Simulation summary

Nb on Zr's site next to interstitial O in monoclinic ZrO2 [P21/c] (charge 0, spin 1/2, about C1 symmetry, nucleus: Zr with 8 O at 2.05 to 2.38 Å, 2.19 Å from the atom with the most spin) was studied in PBEsol on HSE06 geometries (remark: this charge is never the stable one), where its quadrupole interaction constant eQV_zz/h for zirconium-91 equals 21.2 MHz and its site spin magnetisation (Voronoi-cell integration) equals -0.011 electrons.
NH2NH adsorbed on the MeCp-precovered Rh(111) surface (1.9 MeCp/nm²) (1.57 nm² cell) was studied in optB88-vdW//rev-vdW-DF2 (remark: the same calculation in rev-vdW-DF2 missed its lab check on clean surfaces; the clean surface's cell may differ in width), where its change in adsorption energy relative to the clean surface (positive = weaker binding) equals 0.35 eV.
A C atom (bonded to 2 H, C and S) of intact adsorbed EtSH on bare hexagonal La2O3(0001) (coverage 0.83 per nm²) was studied in r2SCAN on r2SCAN+rVV10 geometries (remark: at best metastable, as a reacted form is lower; a little less sure, as it converged slowly), where its QTAIM charge of C in the presence of the core hole, including the hole's charge equals -1.05 e and its increase in the adsorbate's Bader electron population with the core hole (an overestimate of the charge transfer) equals 0.12.
Within PBEsol ΔSCF on r2SCAN+rVV10 geometries, a C atom (bonded to H and 2 C; one of 3 alike) of intact adsorbed pyridine on clean In0.5Ga0.5As(110) (coverage 0.69 per nm²) (remark: its lab check passed, but had no case like this; the alloy is an ordered stand-in; less sure, as electrons probably drifted into a level that the hole pulls down) is found to have a C 1s binding energy (referenced to the vacuum level of the adsorbate-free surface, calibrated to one measured line) of 290.29 eV.
Within HISS, a V_O–H pair near the monoclinic HfO2(001)/amorphous SiO2 heterointerface (2.0 Å into the amorphous SiO2 from interface 1) (remark: one site in one model; a metastable level in HSE06; includes a wider rearrangement of the stack; the same calculation in HSE06 missed its lab check) is found to have a 0/-1 transition energy with respect to the valence-band top of monoclinic HfO2 of 4.37 eV.
the reaction HCHO* → CH2* + O* on Ru(0001) precovered with 3.1 Me-amd per nm² (1.59 nm² cell, Me-amd: N,N'-dimethylacetamidinate) was studied in r2SCAN+rVV10//rev-vdW-DF2 (remark: the same calculation in rev-vdW-DF2 missed its lab check on clean surfaces' barriers; the clean surface's cell may differ in width), where its TS energy shift, covered minus clean surface, gas-referenced equals 0.21 eV.
solid Be4(NO3)6O (molecular crystal, space group Pa-3, 8 formula units per primitive cell) was studied in rev-vdW-DF2, where its crystal density equals 2.084 g/cc, its lattice constant equals 13.931 Å and its lowest optical phonon frequency at Γ equals 32 cm^-1.
Within HSE06-D3(BJ)//r2SCAN+rVV10, the etch step CH3Cl(g) → CH3 (on 1 Sb) + Cl (on 1 Ga) (CH3Cl breaking its C-Cl bond) on clean GaSb(110) surface (1.58 nm² cell) (remark: not checked against measurements) is found to have an adsorption energy of the pre-reaction complex (negative if exothermic) of -0.55 eV and a reaction energy from separated reactants to product of -1.50 eV.
Within rev-vdW-DF2, the Pd_Nb defect 4.1 Å beneath the Si-terminated (10-12) surface of NbSi2 (remark: this method missed its lab check on pure metals) is found to have an energy to replace one niobium atom with palladium using the elemental solids as reservoirs of 1.73 eV.
the reaction Ir(MeCp)(chd)* → Ir(cyclo[CH2CHCHCHCHCH])(MeCp)* + H* on Ir(211) (chd: 1,3-cyclohexadiene) was studied in harmonic transition-state theory on r2SCAN+rVV10//rev-vdW-DF2 (remark: the same calculation in rev-vdW-DF2 missed its lab check on barriers; an adsorbate's ring lies on the surface, and has nearly left its metal; DFT didn't follow the whole path), where its log10(k_f/s⁻¹) at 200 °C equals 2.1, its log10(k_f/s⁻¹) at 300 °C equals 3.9 and its log10(k_f/s⁻¹) at 400 °C equals 5.2.
hydrolysis of the In–P bond in the InP cluster model In(OH)2(H2O)-PH2 by H2O in aqueous solution (4 further explicit waters, in pure water, hydrolysis) was studied in ωB97M-V/SMD//B3LYP-D4 (remark: this method missed its lab check; in ωB97M-V/SMD it lies below a neighboring minimum, so is no barrier from that side; includes the metal's uptake of water; the metal may hold too few waters), where its ΔG_TS2 relative to the free reactants (In-P breaking, T = 25 °C) equals 24.2 kJ mol⁻¹.
Vacancy-mediated gallium diffusion on the aluminum sublattice in aluminum arsenide (path: the lowest for long-range travel, charge -3) was studied in DFT (r2SCAN) (remark: a rival form or path lies close; not checked against measurements), where its pressure derivative of the migration barrier, dE_m/dP equals 0.0 Å³, its lowest slope of migration energy vs. tensile biaxial strain in the (001) plane among hop orientations equals -45 meV/%, its rate of change of the diffusion barrier with equibiaxial tensile strain in the (001) plane, highest value over orientations equals 89 meV/%, its lower limit over orientations of the slope of hopping barrier versus tensile strain, uniaxial loading along [110] equals -26 meV/% and its highest change in migration barrier per unit tensile strain over all orientations, uniaxial stress along [110] equals 54 meV/%.
Within ωB97M-V//ωB97X-D3(BJ), the gas-phase protolysis MoH2(EtCp)2 + HI → MoH2(EtCp)I + EtCpH (EtCpH: 1-ethylcyclopentadiene) (remark: this method missed its lab check on activation energies) is found to have a 298 K activation enthalpy for the singlet channel measured from the separated-reactant asymptote of 179.2 kJ mol⁻¹.
Within HSE06 on r2SCAN geometries, an O atom (bonded to 4 Zn; 2.90 Å from the defect) at interstitial H (charge -1; as H on metal; nearest metals Zn at 1.6 Å, Zn at 1.7 Å, In at 2.9 Å, In at 2.9 Å and Zn at 3.0 Å) in amorphous In-Ga-Zn oxide (In:Ga:Zn = 1:1:4) (remark: such values missed their lab check; a learned potential made the glass; usually not the lowest form at this charge) is found to have a ¹⁷O quadrupolar coupling constant C_Q of 2.09 MHz.
a lone Ge ad-atom on Cu(110) was studied in r2SCAN+rVV10 (remark: this method missed its lab check on barriers), where its hopping diffusion barrier E_hop along the lowest-barrier direction equals 0.312 eV, its adatom migration barrier for hopping in the second most favorable direction equals 1.418 eV and its E_a for exchange with a surface atom equals 0.401 eV.
Chlorine at an interstitial site (Cl(i)) in ruthenium dioxide [P42/mnm, tetragonal] (most stable site, Cl takes a site of O and pushes that atom out, Cl next to 3 Ru and 8 O, host O displaced off the lattice sites, Cl taken from Cl2 gas) was studied in PBEsol on rescaled r2SCAN geometries (remark: not checked against measurements; run without spin, though r2SCAN would give the crystal moments), where its E_sol (no ZPE) equals 4.97 eV and its energy of dissolution (r2SCAN ZPVE included) equals 5.02 eV.
Within rev-vdW-DF2, the reaction Al(CH3)2Cl* → Al(CH3)Cl* + CH3* on Al-terminated γ-TiAl(110) precovered with 17.5 F per nm² (1.37 nm² cell) (remark: the layer has a lower arrangement that the search missed; the barrier may be too high, as the path starts above the reactants' lowest state; the surface itself rearranges; the search may have missed a lower arrangement of the layer; may include a further rebuilding of the surface; DFT didn't follow the whole path) is found to have a d_TS(Al-C), breaking bond of 1.98 Å, an imaginary frequency of the transition state (magnitude, rigid slab) of 3 cm^-1 and a change in forward activation energy on including zero-point energy of -0.02 eV.
Within hybrid DFT (HSE06), an In dangling bond (backed by two P and one O) with added Cl near the interface of Al2O3 on In-terminated InP(001) (0.4 Å into the InP from interface 1, the upper cation-terminated (001) face of InP against Al2O3) (remark: one site in one model; includes a wider rearrangement of the stack; the site was built around H, so may be tight; a lower structure may be missing; the passivant also bonds to other atoms; not checked against measurements) is found to have an energy of reaction for passivation, with the atomic chemical potential fixed by Cl2 molecules and E_F at the centre of the InP band gap (negative if energy is released) of -1.95 eV and a passivation energy ΔE_pass with HCl as precursor and 1/2 H2 as by-product (negative = exothermic), E_F at midgap of InP of -0.97 eV.
Hf-doped wurtzite Al0.75Sc0.25N with Hf on 6.25% of cation sites and charge-compensating vacancies on 2.08% of cation sites ((0001) film at -1% biaxial strain, one quasi-random Al32Sc12Hf3N48 cell, lowest unconstrained path found for polarization reversal in 48 formula units) was studied in HSE06 on r2SCAN+rVV10 geometries (remark: not checked against measurements), where its polarization reversal barrier equals 61.8 meV per formula unit.
gaseous CO (name: carbon monoxide) was studied in binary-encounter-Bethe (BEB) theory on G0W0 levels//ωB97X-D3(BJ) (remark: not checked against measurements), where its electron kinetic energy at the ionisation cross-section peak (E_peak) equals 97 eV.
A complex of interstitial carbon and phosphorus incorporated on the carbon sublattice (C(i)–P(C)) in 4H-silicon carbide (on the quasi-cubic site of C, net spin 1 μB at charge +2 and 0 μB at charge +1, in a metastable form at charge +1) was studied in hybrid DFT (HSE06) (remark: the pair isn't bound at some charges), where its E(2+/+) - E_VBM equals 1.18 eV and its E_CBM - E(2+/+) equals 1.96 eV.
Within DD-r2SCAN, molybdenum incorporated on the titanium sublattice (Mo(Ti)) in rutile titanium dioxide (net spin 0 μB at charge +2 and 1 μB at charge +1) (remark: depends on the cell's size; from an extrapolated curve; such barriers missed their lab check, and real ones can be far lower) is found to have a classical barrier to electron trapping by the defect in charge state +2, from configuration-coordinate curves of 0.01 eV.
the reaction Co(iPr-dad)2* → Co(iPr-dad)* + iPr-dad* on Co/Si-terminated CoSi(100) precovered with 3.8 I per nm² (1.56 nm² cell, iPr-dad: 1,4-diisopropyl-1,4-diazabutadiene) was studied in r2SCAN+rVV10//rev-vdW-DF2 (remark: the same calculation in rev-vdW-DF2 missed its lab check on clean surfaces' barriers; the energy of spin polarization is rev-vdW-DF2's; the barrier may be too high, as the path starts above the reactants' lowest state; the search may have missed a lower arrangement of the layer; a lower path may have been missed; DFT didn't follow the whole path; the slab's lower magnetic state isn't used), where its forward activation barrier from the adsorbed reactant equals 1.44 eV.
Within DFT (r2SCAN), an O atom (bonded to 3 Ga; 3.42 Å from the defect) at an O vacancy (charge +2; the missing O was bonded to 3 Ga; nearest metals Ga at 2.1 Å, Ga at 2.6 Å, Ga at 2.7 Å, Ga at 2.9 Å and Ga at 3.8 Å) in amorphous oxide of Ga and Zn in the atomic ratio 5:1 (remark: not checked against measurements; a learned potential made the glass; includes a lasting rearrangement of the glass; without the cell's charged background, about 0.2 eV higher per unit of positive charge; with the core hole its sign may differ) is found to have an initial-state ΔBE(O 1s) vs. the O mean in the defect-free film of 0.66 eV and an initial-state contribution to the O 1s binding energy shift, referenced to the same atom with no defect present of 0.43 eV.